r2SCAN meta-GGA predicts that Sr₄Ti₃TaO₁₂ in Im3̄m has a shear modulus of 116 GPa and a Young's modulus of 288 GPa.
r2SCAN+rVV10 predicts that NaVCl₆ in C2/c has a total magnetic moment per atom of 0.00 μ_B/atom.
r2SCAN meta-GGA predicts that YMg4Zr3 in Im-3m has a ΔHf of 0.07 eV/atom.
derived from strained cells' stresses (r2SCAN) predicts that CsSnSb in P3m1 (temperature: 600, bands: hse06, carriers: holes, doping: 19) has a longitudinal speed of sound of 2.8 km/s.
HSE06 with spin-orbit coupling where it matters, over all directions gives Li₂SiP₂ in Fdd2 (carriers: both) an average electron effective mass of 0.43 m₀.
r2SCAN+U predicts that AlW₃O₈ in P1̄ has a total magnetic moment per atom of 0.00 μ_B/atom.
r2SCAN+rVV10 predicts that Ba₂Ge₄Te₃Se₇ in R32 has a V/N of 31.1 Å3/atom.
r2SCAN meta-GGA predicts that Ti₂NiB₂ in Cmmm has a theoretical density of 5.59 g/cc, a decomposition energy (negative if stable) of 24 meV per atom, a cohesive energy of 6.09 eV/atom and a density of states at the Fermi level of 0.55 per eV per atom.
isotropic Eliashberg theory in r2SCAN predicts that TiNb₂Se in P4/nmm (spin-orbit: if heavy) has an isotropic Migdal–Eliashberg critical temperature of 3.3 K.
Meep, on r2SCAN gives Sc₂ZrRu₃ in P3̄m1 an extinction ratio of the wire grid at 365 nm of 51.6 dB and a WGP transmission T (λ = 365 nm) of 60 %.
r2SCAN meta-GGA gives Cs2TiMo3O12 in P321 a ΔHf of -2.37 eV/atom.
r2SCAN+rVV10 gives Ba12Rh5Ag in C2/m a total magnetic moment per atom of 0.00 μ_B/atom.
HSE06 hybrid DFT gives ordered FeSe₁.₅S₀.₅ in P2₁ a calculated band gap of 1.68 eV.
HSE06 hybrid DFT predicts that Lu4HfGe2O12 in C2/m has a calculated band gap of 5.97 eV.
Boltzmann equation in the hybrid HSE06 gives Cu2In2Se3S in C2 a fractional contribution of the wave-like channel to κph at T = 300 K (BTE, HSE06 force constants) of 1.84 %, a highest-to-lowest directional ratio of lattice thermal conductivity κl at 300 K obtained by solving the BTE with HSE06 of 1.15, a lattice thermal conductivity along the least conductive direction at 300 K (BTE, HSE06) of 5.29 W/mK, a mean phonon Γ/ω (HSE06, 300 K) of 3.1 % and a HSE06-BTE ⟨κl⟩ at 300 K of 5.60 W/mK.
r2SCAN meta-GGA gives CaZnGaSi₅As₂ in P3̄m1 a theoretical density of 3.69 g/cc, a decomposition energy (negative if stable) of 23 meV per atom and a cohesive energy of 3.92 eV/atom.